One triplet O2 molecule in hydrogenated amorphous silicon carbonitride (SiCN:H) with 39% H (modelled as Si36N22C28H54) (at one cell's bottleneck, in a ring of 12 Si, 5 C and 7 N atoms, centred 1.47 Å from the nearest atom of the undisturbed glass, closest contact O to H 2.00 Å) was studied in transition-state theory on r2SCAN+rVV10 (remark: not checked against measurements; the glass is a bond-switching model; the search can miss sites where the gas takes an electron or reacts; uncertain by an order of magnitude or more; a real film may be far more permeable), where its log10 of the permeability in mol/(m s Pa) (that cell's, dilute gas, 25 °C) equals -34.1, its log10 of the permeability in mol/(m s Pa) (that cell's, dilute gas, 200 °C) equals -27.2 and its log10 of the permeability in mol/(m s Pa) (that cell's, dilute gas, 400 °C) equals -23.6.
B-doped wurtzite Al0.67Sc0.33N with B on 8.33% of cation sites (zero stress, one Al28Sc16B4N48 SQS supercell, coherent switching path through the planar layered-hexagonal structure) was studied in HSE06 on r2SCAN+rVV10 geometries (remark: not checked against measurements), where its switching barrier equals 124.2 meV per formula unit.
Within HSE06, an Al atom (bonded to 5 O at 1.80 to 1.86 Å; 4.7 Å into the amorphous Al2O3 from the interface) in a stack of amorphous Al2O3 on ZnO(11-20) (remark: one small model of the interface) is found to have an intrinsic-atomic-orbital (IAO) charge of Al (ground state) of 1.32 e.
the gas-phase dissociative electron attachment e⁻ + Ta(NtBu)(OH) → Ta(OH) + NtBu⁻ was studied in r2SCAN-D4//ωB97X-D3(BJ) (remark: not checked against measurements), where its thermochemical threshold energy at 0 K equals 5.94 eV.
an isolated Ar atom on suspended pristine monolayer h-BN was studied in r2SCAN+rVV10 (remark: r2SCAN+rVV10 missed its lab check on the few such cases measured; bonds of the sheet break open), where its energy relative to the free gas (at the transition state for passing through) equals 13.51 eV and its barrier to pass through the sheet from its physisorption well equals 13.61 eV.
Si–O bond cleavage in Si(OH)2F-OH by F⁻ in aqueous solution (3 additional explicit water molecules, 1 M etchant, associative mechanism) was studied in ωB97M-V/SMD//B3LYP-D4 (remark: this method missed its lab check), where its electronic energy of the reactant complex relative to the separated reactants equals -70.0 kJ/mol, its electronic energy of the first transition state relative to the separated reactants (Si-F forms) equals -56.8 kJ/mol, its electronic energy of the intermediate relative to the separated reactants (adduct) equals -83.2 kJ/mol, its electronic energy of the second transition state relative to the separated reactants (Si-O breaks and H transfer) equals -3.6 kJ/mol and its electronic energy of the product complex relative to the separated reactants equals -83.4 kJ/mol.
the gas-phase reaction of RhCl(PF3)2 with CH3CH2I giving the oxidative-addition product Rh(C2H5)ClI(PF3)2 was studied in PBE0-D3(BJ)//ωB97X-D3(BJ) (remark: the same calculation in ωB97M-V missed its lab check on transition metals' reaction enthalpies), where its reaction enthalpy at 298 K equals -95.6 kJ/mol.
Within rev-vdW-DF2, an ordered monolayer of the carboxylic acid C13H26O2 (R-COOH → RCOO* + H*, R = dodecyl, H* on a surface anion) on bare α-Al2O3(0001) (3.41 molecules per nm², 2 per cell) (remark: this kind of calculation missed its lab check; such tilts were far too large) is found to have a mean tilt of the tails from the surface normal of 53 degrees.
the reaction Ru(dmbd)(CO)* → Ru(CO)* + dmbd* on Ru/Si-terminated CsCl-type RuSi(110) (dmbd: 2,3-dimethylbutadiene) was studied in harmonic transition-state theory on optB88-vdW//rev-vdW-DF2 (remark: the same calculation in rev-vdW-DF2 missed its lab check on barriers), where its log10 of the forward rate constant in s⁻¹ (200 °C) equals -4.1, its log10 of the forward rate constant in s⁻¹ (300 °C) equals -0.8, its log10 of the forward rate constant in s⁻¹ (400 °C) equals 1.5 and its log10 of the backward rate constant in s⁻¹ (300 °C, per site at unit coverages) equals 8.4.
An N atom (in C6H18N3Si; bonded to 2 C and Si, and to Ru of the surface; one of 2 alike) of reacted SiH(NMe2)3 (split into C6H18N3Si (on Ru) and H (on Ru)) on bare Ru(0001) surface (adsorbed at a surface density of 0.99 × 10¹⁴ per cm²) was studied in r2SCAN ΔSCF on r2SCAN+rVV10 geometries (remark: not checked against measurements; other products may be lower), where its core-level N 1s binding-energy shift (relative to N bonded to 2 C and Si in gaseous SiH(NMe2)3, after adding the adsorbate-free surface's work function) equals 0.34 eV, its initial-state part of the N 1s shift (relative to N bonded to 2 C and Si in gaseous SiH(NMe2)3, after adding the adsorbate-free surface's work function) equals 2.99 eV and its final-state (screening) part of the N 1s shift (relative to N bonded to 2 C and Si in gaseous SiH(NMe2)3, after adding the adsorbate-free surface's work function) equals -2.65 eV.
The reaction O-[C3H9Si]* + MoCl5 → O-MoCl4* + [C3H9Si]Cl at a full inhibitor layer of (dimethylamino)trimethylsilane (bound by SiMe3(NMe2) + H* → SiC3H9* + C2H7N; 2.5 per nm²) on amorphous Si2N2O (1.7 NH2/nm², 3.4 OH/nm², 3.4 NH/nm²) (1.18 nm² of surface per supercell) was studied in r2SCAN+rVV10 (remark: not checked against measurements; from a constrained structure, not a true saddle; its edge-sharing tetrahedra may be unusually reactive; one patch of a glass that a learned potential made; the slab has a lower form), where its transition-state energy (relative to the separated reactants) equals 1.36 eV and its activation barrier (from the adsorbed state) equals 1.94 eV.
gaseous W(OMe) (name: methoxotungsten) was studied in r2SCAN-D4//ωB97X-D3(BJ) (remark: not checked against measurements; a ground state's spin is unsure), where its vertical ionization energy equals 6.73 eV, its adiabatic ionization energy equals 6.68 eV, its vertical electron affinity equals 0.74 eV and its adiabatic electron affinity equals 0.89 eV.
Within PBE0-D3(BJ), gaseous Hf(OMe)4 is found to have a Hf-O distance (centre to ligand) of 1.915 Å, an intrinsic atomic orbital charge on the central Hf of 1.58 e and a Bader charge on the central Hf of 2.69 e.
the dissociation of AgCl(CO)⁻ into Ag(CO) and Cl⁻ in the gas phase was studied in ωB97M-V//ωB97X-D3(BJ) (remark: not checked against measurements), where its dissociation energy at 0 K equals 1.55 eV.
Sn adatom on a free-standing 1T-HfS2 monolayer containing a single top-layer S vacancy was studied in RPBE on r2SCAN+rVV10 geometries (remark: not checked against measurements; assumes that the spin changes freely), where its barrier to pass through the sheet from where it lands (from above) equals 3.89 eV and its barrier to pass through the sheet from where it lands (from below) equals 2.74 eV.
C replacing O paired with C replacing O in bixbyite In2O3 in Ia-3, no. 206 (charge +4, C1 symmetry, atom: the defect's C nearest to O, with 2 O and 1 C as neighbours) was studied in r²SCAN (remark: further local modes may be missing), where its single-atom (Einstein) wavenumber (stiffest axis, with all other atoms held) equals 1183 cm-1, its single-atom (Einstein) wavenumber (middle axis, with all other atoms held) equals 1026 cm-1 and its single-atom (Einstein) wavenumber (softest axis, with all other atoms held) equals 694 cm-1.
C49 HfSi2 in Cmcm was studied in r2SCAN + spin-orbit coupling (remark: not checked against measurements), where its ballistic conductance per area (across the (001) plane) equals 0.406 ×10¹⁵ S/m², its ballistic conductance per area (across the (100) plane) equals 0.353 ×10¹⁵ S/m², its ballistic conductance per area (across the (010) plane) equals 0.216 ×10¹⁵ S/m², its ballistic conductance per area (across the (110) plane) equals 0.348 ×10¹⁵ S/m², its ballistic conductance per area (across the (101) plane) equals 0.376 ×10¹⁵ S/m² and its ballistic conductance per area (across the (011) plane) equals 0.399 ×10¹⁵ S/m².
Within rev-vdW-DF2, the surface reaction Al(N(CH3)2)3(ads) + RuF5(ads) → Al(N(CH3)2)3F(ads) + RuF4(ads) on Al-terminated RuAl(100) (remark: this method missed its lab check; the saddle has no imaginary mode on a rigid slab; further bonds break past the saddle) is found to have an activation barrier from the separately adsorbed reactants of 0.12 eV.
Within r²SCAN, polar orthorhombic (Pca21) Hf0.5Zr0.5O2 with Gd on 6.25% of the cation sites, Ti on 3.12% of the cation sites and compensating vacancies on 1.56% of the O sites (stress-free, one quasi-random Zr15Hf14Gd2TiO63 cell, uniform polarization reversal through the tetragonal structure) (remark: not checked against measurements) is found to have a switching barrier of 32.1 meV per formula unit, an energy of the reversed state relative to the start, with the dopants left in place of 3.4 meV per formula unit and a spontaneous polarization (half the charge switched along c) of 46.1 μC/cm².
Within HSE06, V_O in a-In-Ga-Zn-O (In:Ga:Zn = 1:1:4) (mean for 5 oxygen sites, each surrounded by 4 Zn) (remark: a learned potential made the glass; not checked against measurements; the RPA puts such levels lower in energy; some of its traps are shallow in r2SCAN, and may ionise in a larger cell) is found to have a transition level below conduction band (+2/0) of -0.08 eV, a transition level below conduction band (+2/0, after any downhill hop at each charge) of -0.32 eV and a transition level below conduction band (+2/0, with both charges kept at one site) of 0.24 eV.
Within r2SCAN + Boltzmann transport, L12 LaSn3 (remark: this method missed its lab check; the lattice has imaginary phonons at 295 K in one or more functionals) is found to have an electron mean free path at 295 K, as ρλ over the phonon-limited resistivity of 3.55 nm and a current-weighted electron mean free path at 295 K of 3.96 nm.
A hydroxyl's O at interstitial H (charge +1) in amorphous oxide with a metal composition of In:Ga:Zn = 3:1:2 was studied in LAK on r2SCAN geometries (remark: such values missed their lab check; a learned potential made the glass; some sites aren't minima in HSE06; some sites include a lasting rearrangement of the glass), where its size of the quadrupole coupling C_Q of ¹⁷O (mean over 22 sites) equals 5.62 MHz, its size of the quadrupole coupling C_Q of ¹⁷O (lowest of 22 sites) equals 2.82 MHz, its size of the quadrupole coupling C_Q of ¹⁷O (highest of 22 sites) equals 7.15 MHz, its scatter (1σ) of the size of the quadrupole coupling C_Q of ¹⁷O (over 22 sites) equals 1.06 MHz, its size of the quadrupole coupling C_Q of ¹⁷O (mean over the 3 sites where it's bonded to 2 In) equals 5.80 MHz and its size of the quadrupole coupling C_Q of ¹⁷O (mean over the 7 sites where it's bonded to 2 In and 1 Zn) equals 5.70 MHz.
Within r2SCAN+rVV10, the polar Pca2₁ phase of ZrO2 with 6.25 cat.% Al and F on 3.12% of anion sites (zero stress, single Zr30Al2O62F2 SQS, homogeneous polarization switching via the tetragonal phase) is found to have a volume per cation site (at the transition state) of 33.84 Å³ and a calculated band gap (at the transition state) of 4.5 eV.
The recoil ejection of GeH from the surface of Si0.5Ge0.5(100), with OH on each dimer's Si and H on its Ge, on alternate sides of the row (kick along the outward normal to the group GeH as a whole, which has 1 Ge-Ge and 2 Ge-Si bonds to the surface and whose Ge lies 2.12 Å below the highest atom, 1.22 nm² cell at 0 K, one trajectory after a recoil of 8.166 eV) was studied in r2SCAN molecular dynamics, where its rise of the GeH (at 11.8 fs) equals 0.530 Å, its rise of the GeH (at 23.8 fs) equals 1.02 Å, its rise of the GeH (at 38.8 fs) equals 1.52 Å, its rise of the GeH (at 57.32 fs) equals 2.00 Å, its rise of the GeH (at 82.86 fs) equals 2.52 Å and its rise of the GeH (at 112.17 fs) equals 3.02 Å.